Relaxed structures from a DFT study of interstitial F at the Si core of the 30° Shockley partial in SiC (F-43m)

They can include metastable forms and reference structures, such as a clean host or a free molecule. Learned potentials proposed many of the starting structures, and made any amorphous part.

The defect in the dipole's cell (C288FSi288, charge +1), relaxed in r2SCAN:
577
Lattice="16.4965 -15.1155 0.7512 15.6266 15.1155 -0.6638 0 0 12.3218" pbc="T T T"
C 9.608 7.231 -0.272
Si 20.336 5.351 -0.166
C 20.321 7.226 -0.171
Si 11.405 7.853 -0.188
Si 22.091 7.86 -0.225
C 11.423 9.752 -0.167
C 16.85 2.197 -0.054
Si 13.27 2.825 -0.091
Si 18.61 2.833 -0.08
C 13.222 4.711 -0.142
C 18.571 4.714 -0.123
Si 15.002 5.337 -0.121
C 14.987 7.224 -0.132
Si 16.766 7.851 -0.128
C 16.772 9.737 -0.103
Si 13.222 10.369 -0.107
Si 18.549 10.362 -0.122
C 18.571 12.247 -0.071
Si 11.666 0.3 0.041
Si 16.928 0.312 0.031
C 13.269 12.263 -0.036
Si 15.072 12.898 -0.018
C 9.974 -0.363 0.115
Si 9.988 -2.252 0.229
Si 20.62 -2.191 0.175
C 22.52 -5.332 0.318
C 24.326 -2.766 0.326
Si 8.253 -4.815 0.367
Si 24.316 -4.69 0.385
C 8.273 -2.996 0.361
C 6.463 -5.393 0.455
Si 4.708 -2.233 0.548
Si 26.159 -2.195 0.631
C 4.738 -0.337 0.658
Si 3.052 0.32 0.744
C 31.683 -0.321 0.846
C 26.323 -0.296 0.875
Si 29.932 0.32 0.895
C 3.239 2.211 0.914
Si 5.061 2.821 0.975
Si 24.694 0.51 1.117
Si 26.534 2.893 1.116
C 5.1 4.715 1.058
C 24.75 2.331 1.203
C 26.544 4.76 1.163
Si 6.905 5.319 1.19
Si 8.709 7.873 1.242
C 7.369 -0.502 1.26
C 8.785 2.145 1.317
C 10.525 4.702 1.329
Si 22.994 5.383 1.289
C 22.985 7.249 1.299
C 23.048 -0.311 1.405
Si 10.565 2.809 1.384
Si 21.263 2.849 1.396
C 15.902 4.71 1.427
C 21.236 4.728 1.366
Si 12.313 5.334 1.381
Si 17.674 5.341 1.417
C 12.305 7.226 1.365
C 17.657 7.223 1.408
Si 14.093 7.851 1.405
Si 19.431 7.851 1.38
C 14.107 9.742 1.432
C 19.431 9.731 1.4
Si 15.894 10.369 1.447
C 14.178 2.195 1.473
C 19.513 2.204 1.466
Si 15.947 2.826 1.474
C 15.936 12.26 1.508
Si 17.724 12.895 1.496
C 12.523 -0.326 1.62
C 17.841 -0.319 1.587
Si 9.001 0.269 1.571
Si 14.276 0.309 1.583
Si 19.59 0.321 1.551
C 14.4 -12.902 1.692
Si 16.189 -12.271 1.672
C 16.231 -10.381 1.731
Si 18.02 -9.754 1.742
Si 16.218 -4.72 1.739
C 16.171 -2.835 1.689
Si 12.607 -2.21 1.706
Si 17.938 -2.205 1.685
Si 12.693 -9.736 1.777
C 12.69 -7.858 1.796
C 18.032 -7.864 1.765
Si 14.465 -7.231 1.765
Si 19.82 -7.239 1.8
C 14.445 -5.348 1.753
C 19.81 -5.346 1.781
Si 10.887 -4.735 1.816
Si 21.596 -4.716 1.829
C 10.854 -2.854 1.781
C 21.554 -2.822 1.762
Si 7.359 -2.304 1.841
Si 23.327 -2.163 1.764
C 23.416 -7.883 1.919
Si 9.136 -7.248 1.897
C 9.124 -5.382 1.909
C 25.22 -5.325 1.965
Si 5.576 -4.763 2.009
C 5.59 -2.893 2.037
Si 27.026 -4.724 2.113
Si 5.8 0.274 2.114
C 27.063 -2.817 2.189
Si 28.885 -2.216 2.262
C 2.193 -0.325 2.276
Si 0.449 0.317 2.325
C 29.01 -0.317 2.414
Si 27.285 0.341 2.52
C 5.99 2.154 2.505
C 27.363 2.231 2.646
Si 25.668 5.379 2.731
F 24.757 0.352 2.775
Si 7.817 2.744 2.78
Si 23.887 2.913 2.824
C 7.814 4.665 2.766
C 23.89 4.766 2.814
Si 9.607 5.32 2.841
C 9.609 7.23 2.808
C 22.165 2.218 2.939
C 13.219 4.707 2.938
Si 20.339 5.351 2.913
C 14.987 7.224 2.948
C 20.323 7.229 2.908
Si 11.404 7.854 2.891
Si 22.093 7.867 2.852
C 11.421 9.753 2.912
Si 22.227 0.342 3.026
C 11.481 2.184 2.967
C 16.854 2.197 3.025
Si 13.263 2.819 2.991
Si 18.614 2.833 3
C 18.573 4.715 2.956
Si 15 5.336 2.959
Si 16.768 7.852 2.952
C 16.778 9.74 2.976
Si 13.219 10.37 2.973
Si 18.559 10.368 2.957
C 13.262 12.265 3.044
C 18.602 12.259 3.007
C 15.189 -0.321 3.128
C 20.502 -0.314 3.121
Si 11.583 0.302 3.134
Si 16.939 0.312 3.111
Si 15.063 12.897 3.062
C 17.062 -12.903 3.2
Si 18.86 -12.274 3.212
C 13.509 -2.842 3.245
C 18.854 -2.832 3.25
Si 15.269 -2.206 3.217
C 9.79 -0.344 3.216
Si 13.53 -12.263 3.252
C 13.565 -10.376 3.303
C 18.907 -10.383 3.283
Si 20.704 -9.763 3.339
Si 15.348 -9.748 3.28
C 15.354 -7.861 3.302
Si 11.803 -7.236 3.349
Si 17.136 -7.235 3.302
C 11.785 -5.36 3.341
C 17.12 -5.347 3.288
Si 13.551 -4.724 3.294
Si 18.9 -4.721 3.304
Si 9.943 -2.22 3.314
Si 20.627 -2.201 3.265
C 10.032 -7.874 3.409
C 20.722 -7.864 3.355
Si 22.517 -7.239 3.432
C 22.522 -5.326 3.399
C 24.326 -2.73 3.413
C 6.456 -5.376 3.534
Si 8.217 -4.736 3.453
Si 24.317 -4.673 3.467
C 8.18 -2.819 3.452
Si 4.77 -2.242 3.623
C 4.95 -0.349 3.714
Si 26.187 -2.187 3.752
Si 3.151 0.304 3.805
C 31.659 -0.322 3.925
Si 29.917 0.321 3.987
C 3.263 2.199 3.987
Si 5.075 2.81 4.047
C 26.465 -0.316 4.135
C 5.105 4.71 4.131
Si 26.549 2.905 4.238
C 26.551 4.767 4.256
Si 6.907 5.318 4.266
Si 8.708 7.872 4.321
Si 24.821 0.511 4.433
C 8.751 2.127 4.416
C 24.779 2.334 4.391
C 10.517 4.693 4.411
C 21.235 4.726 4.444
Si 22.992 5.386 4.371
C 12.302 7.222 4.444
C 22.984 7.25 4.371
C 14.181 2.194 4.55
C 19.511 2.203 4.545
Si 10.551 2.795 4.471
Si 21.262 2.847 4.489
C 15.903 4.71 4.506
Si 12.31 5.329 4.461
Si 17.675 5.34 4.496
C 17.657 7.222 4.487
Si 14.092 7.849 4.484
Si 19.43 7.85 4.459
C 14.107 9.74 4.51
C 19.428 9.728 4.483
Si 15.895 10.369 4.525
Si 14.28 0.309 4.644
Si 19.586 0.32 4.642
Si 15.949 2.826 4.552
C 15.938 12.26 4.582
Si 17.727 12.896 4.567
C 12.53 -0.329 4.667
C 17.837 -0.319 4.666
C 23.181 -0.275 4.672
C 14.394 -12.9 4.773
Si 16.185 -12.268 4.751
C 16.23 -10.379 4.811
Si 18.018 -9.751 4.823
C 18.032 -7.86 4.846
Si 14.466 -7.23 4.848
C 14.445 -5.347 4.836
Si 16.218 -4.72 4.821
C 10.855 -2.859 4.835
C 16.17 -2.834 4.771
C 21.569 -2.81 4.848
Si 12.608 -2.213 4.773
Si 17.936 -2.204 4.767
Si 8.928 0.261 4.822
Si 12.698 -9.732 4.863
C 12.692 -7.855 4.88
Si 19.821 -7.236 4.882
C 19.814 -5.342 4.862
Si 10.888 -4.738 4.883
Si 21.601 -4.709 4.911
Si 23.356 -2.16 4.894
C 23.417 -7.885 4.998
Si 9.136 -7.251 4.957
C 9.125 -5.386 4.954
C 25.219 -5.327 5.045
Si 5.573 -4.768 5.1
C 5.578 -2.902 5.149
Si 7.337 -2.297 5.102
Si 27.029 -4.736 5.201
C 27.07 -2.845 5.289
C 2.206 -0.323 5.319
Si 28.892 -2.218 5.355
Si 0.458 0.316 5.382
Si 5.723 0.291 5.367
C 29.054 -0.323 5.533
Si 27.332 0.334 5.642
C 5.958 2.178 5.603
C 7.341 -0.49 5.681
C 27.396 2.231 5.743
C 7.808 4.673 5.848
Si 25.657 5.395 5.816
Si 7.798 2.759 5.871
Si 23.876 2.94 5.924
C 23.876 4.794 5.898
Si 9.605 5.321 5.922
C 9.609 7.23 5.888
Si 22.091 7.86 5.931
C 11.498 2.185 6.044
C 22.151 2.231 6.027
C 13.222 4.71 6.018
C 18.571 4.714 6.036
Si 15.002 5.337 6.038
Si 20.337 5.349 5.993
C 14.987 7.223 6.028
C 20.321 7.225 5.987
Si 11.406 7.849 5.973
Si 16.766 7.851 6.032
C 11.427 9.743 5.994
Si 18.549 10.363 6.037
Si 22.218 0.347 6.147
C 16.851 2.197 6.105
Si 13.27 2.825 6.068
Si 18.611 2.832 6.081
C 16.773 9.737 6.056
Si 13.224 10.365 6.055
C 18.571 12.247 6.089
C 13.276 12.257 6.126
Si 15.077 12.896 6.144
C 15.172 -0.32 6.21
C 20.484 -0.306 6.194
Si 11.665 0.3 6.201
Si 16.931 0.312 6.191
C 17.066 -12.903 6.274
Si 13.543 -12.259 6.341
Si 18.864 -12.275 6.286
C 13.499 -2.836 6.327
C 18.853 -2.831 6.329
Si 15.262 -2.205 6.297
Si 20.624 -2.192 6.345
C 9.973 -0.363 6.275
C 13.572 -10.373 6.387
C 18.909 -10.384 6.358
Si 20.706 -9.767 6.415
Si 15.352 -9.746 6.363
C 15.357 -7.86 6.383
C 20.722 -7.868 6.434
Si 11.799 -7.228 6.431
Si 17.137 -7.234 6.383
C 11.776 -5.35 6.423
C 17.121 -5.346 6.368
Si 13.546 -4.72 6.375
Si 18.901 -4.72 6.385
Si 9.988 -2.252 6.389
C 10.023 -7.851 6.491
Si 22.516 -7.243 6.512
C 22.52 -5.332 6.48
Si 8.253 -4.815 6.526
C 8.273 -2.996 6.52
C 24.322 -2.762 6.502
C 6.463 -5.393 6.612
Si 24.316 -4.688 6.552
Si 4.708 -2.233 6.707
Si 26.155 -2.184 6.813
C 4.739 -0.337 6.818
Si 3.054 0.32 6.904
C 31.703 -0.323 7.009
C 26.306 -0.283 7.107
Si 29.961 0.319 7.066
C 3.24 2.211 7.074
Si 5.061 2.821 7.135
C 5.1 4.714 7.219
Si 26.531 2.903 7.302
C 26.546 4.769 7.331
C 7.369 -0.502 7.419
C 24.753 2.356 7.424
Si 6.905 5.318 7.351
Si 8.71 7.869 7.402
C 8.785 2.145 7.478
Si 10.565 2.809 7.545
C 10.525 4.701 7.489
C 21.231 4.735 7.528
Si 12.314 5.332 7.542
Si 22.987 5.402 7.453
C 12.306 7.223 7.526
C 22.981 7.262 7.457
Si 19.431 7.853 7.539
C 14.177 2.195 7.632
C 19.508 2.208 7.628
Si 15.946 2.826 7.633
Si 21.257 2.856 7.568
C 15.901 4.711 7.587
Si 17.673 5.341 7.576
C 17.657 7.224 7.567
Si 14.094 7.849 7.566
C 14.109 9.739 7.593
C 19.431 9.732 7.559
Si 15.896 10.367 7.608
C 17.836 -0.318 7.747
C 23.085 -0.306 7.671
Si 9.001 0.269 7.731
Si 14.274 0.31 7.742
Si 19.584 0.323 7.718
C 15.94 12.257 7.67
Si 17.727 12.894 7.658
Si 16.196 -12.269 7.834
C 16.17 -2.834 7.85
Si 17.936 -2.203 7.846
C 12.522 -0.325 7.779
Si 24.726 0.535 7.752
C 14.413 -12.901 7.855
C 16.235 -10.38 7.892
Si 18.022 -9.753 7.904
Si 12.694 -9.732 7.941
C 18.033 -7.863 7.926
Si 14.466 -7.229 7.926
C 14.445 -5.347 7.914
C 19.811 -5.346 7.943
Si 16.218 -4.719 7.9
C 10.854 -2.853 7.941
C 21.555 -2.821 7.927
Si 12.607 -2.209 7.867
C 12.691 -7.855 7.958
Si 19.821 -7.238 7.962
Si 10.887 -4.733 7.977
Si 21.596 -4.714 7.991
Si 7.36 -2.303 8.001
Si 23.332 -2.162 7.954
C 23.416 -7.885 8.08
Si 9.135 -7.243 8.058
C 9.124 -5.378 8.07
C 25.222 -5.331 8.126
Si 5.576 -4.762 8.168
C 5.59 -2.892 8.197
Si 27.03 -4.732 8.271
C 27.071 -2.834 8.346
Si 5.8 0.274 8.275
Si 28.892 -2.219 8.422
C 2.201 -0.327 8.439
Si 0.46 0.316 8.489
C 29.038 -0.321 8.572
Si 27.309 0.331 8.66
C 5.99 2.154 8.666
C 27.384 2.228 8.806
Si 7.817 2.744 8.941
C 7.814 4.664 8.927
Si 25.66 5.392 8.892
Si 23.883 2.96 8.985
C 23.874 4.807 8.976
Si 9.607 5.318 9.002
C 9.609 7.227 8.969
Si 22.091 7.875 9.013
C 11.481 2.184 9.128
C 22.158 2.232 9.103
C 13.219 4.706 9.1
C 18.569 4.718 9.116
Si 15.001 5.335 9.12
Si 20.334 5.358 9.073
C 14.988 7.223 9.11
C 20.321 7.235 9.069
Si 11.405 7.85 9.052
Si 16.769 7.852 9.114
C 11.424 9.748 9.071
C 16.779 9.74 9.138
Si 13.221 10.368 9.134
Si 18.56 10.367 9.118
Si 22.213 0.343 9.206
C 16.848 2.199 9.184
Si 13.263 2.819 9.152
Si 18.606 2.836 9.159
C 13.266 12.261 9.204
C 18.603 12.258 9.169
Si 15.066 12.896 9.223
C 15.183 -0.321 9.287
C 20.481 -0.306 9.283
Si 11.582 0.302 9.294
Si 16.93 0.313 9.268
C 17.068 -12.903 9.362
Si 13.539 -12.261 9.412
Si 18.863 -12.274 9.374
C 18.908 -10.382 9.444
Si 15.351 -9.747 9.441
C 17.12 -5.346 9.449
C 13.508 -2.841 9.406
C 18.851 -2.831 9.411
Si 15.267 -2.206 9.377
Si 20.623 -2.193 9.426
C 9.79 -0.343 9.377
C 13.57 -10.374 9.464
Si 20.705 -9.763 9.5
C 15.356 -7.86 9.463
C 20.723 -7.864 9.516
Si 11.803 -7.232 9.51
Si 17.137 -7.234 9.463
C 11.785 -5.357 9.502
Si 13.551 -4.722 9.455
Si 18.9 -4.72 9.465
Si 9.943 -2.218 9.475
C 10.031 -7.863 9.57
Si 22.517 -7.24 9.592
C 22.522 -5.328 9.559
Si 8.217 -4.733 9.614
Si 24.319 -4.682 9.628
C 8.179 -2.817 9.613
C 24.332 -2.748 9.572
C 6.455 -5.37 9.695
Si 4.771 -2.243 9.785
Si 26.183 -2.191 9.884
C 4.952 -0.35 9.876
Si 3.153 0.303 9.969
C 31.667 -0.323 10.087
Si 29.926 0.319 10.14
Si 24.779 0.533 10.117
C 3.264 2.199 10.149
C 26.425 -0.316 10.189
Si 5.076 2.81 10.209
C 5.106 4.709 10.292
Si 26.543 2.909 10.377
C 26.552 4.774 10.41
Si 6.907 5.317 10.427
C 24.782 2.35 10.495
Si 22.984 5.404 10.529
C 22.98 7.264 10.535
Si 8.709 7.869 10.481
C 8.751 2.127 10.578
Si 10.551 2.795 10.633
Si 21.249 2.859 10.638
C 10.517 4.693 10.572
C 21.228 4.737 10.604
Si 12.31 5.329 10.623
C 12.302 7.223 10.606
C 17.657 7.223 10.65
Si 14.092 7.849 10.646
Si 19.43 7.851 10.622
C 19.429 9.729 10.645
C 14.18 2.194 10.712
C 19.5 2.209 10.703
Si 15.947 2.826 10.713
C 15.902 4.71 10.668
Si 17.674 5.341 10.658
C 14.107 9.74 10.672
Si 15.895 10.368 10.687
C 15.938 12.259 10.745
Si 17.726 12.896 10.729
C 12.53 -0.328 10.828
C 17.82 -0.318 10.824
C 23.196 -0.268 10.762
Si 14.279 0.309 10.806
Si 19.56 0.324 10.791
C 14.403 -12.901 10.932
Si 16.189 -12.268 10.912
C 16.167 -2.835 10.932
Si 12.607 -2.213 10.934
Si 17.932 -2.204 10.926
C 16.232 -10.379 10.972
Si 18.019 -9.75 10.984
Si 12.697 -9.73 11.02
C 12.692 -7.853 11.04
C 18.033 -7.86 11.006
Si 14.467 -7.229 11.008
Si 19.822 -7.235 11.042
C 14.445 -5.347 10.996
C 19.815 -5.34 11.023
Si 10.888 -4.736 11.044
Si 16.217 -4.72 10.981
C 10.855 -2.858 10.997
C 21.572 -2.806 11.005
Si 23.36 -2.146 11.032
Si 8.928 0.262 10.984
Si 9.135 -7.245 11.118
C 9.125 -5.382 11.116
Si 21.603 -4.706 11.071
C 23.417 -7.886 11.159
C 25.221 -5.332 11.204
Si 5.573 -4.768 11.263
C 5.578 -2.901 11.312
Si 7.337 -2.296 11.264
Si 27.028 -4.735 11.353
C 27.068 -2.842 11.431
Si 28.889 -2.217 11.506
C 2.205 -0.323 11.483
Si 0.455 0.316 11.544
Si 5.723 0.291 11.529
C 29.031 -0.321 11.667
Si 27.298 0.333 11.721
C 7.341 -0.49 11.844
C 5.958 2.178 11.765
C 27.39 2.226 11.879
Si 7.798 2.759 12.033
Si 23.875 2.939 12.025
C 7.808 4.673 12.009
C 23.875 4.793 12.045
Si 25.657 5.394 11.968
Si 9.605 5.322 12.084
Si 22.183 0.348 12.226
C 11.498 2.185 12.206
C 22.145 2.234 12.165
C 20.46 -0.307 12.328
C 17.065 -12.904 12.437
Si 18.864 -12.275 12.448
C 15.171 -0.32 12.373
Si 13.539 -12.262 12.492
C 13.57 -10.375 12.544
C 18.908 -10.384 12.519
Si 15.351 -9.747 12.522
C 15.356 -7.861 12.543
Si 17.137 -7.234 12.543
C 17.121 -5.347 12.529
Si 13.546 -4.72 12.535
Si 18.9 -4.72 12.545
C 13.499 -2.836 12.488
C 18.851 -2.833 12.488
Si 15.262 -2.205 12.458
Si 20.706 -9.767 12.576
C 20.722 -7.868 12.595
Si 11.799 -7.229 12.591
C 11.776 -5.351 12.583
C 10.023 -7.852 12.65
Si 22.516 -7.244 12.671
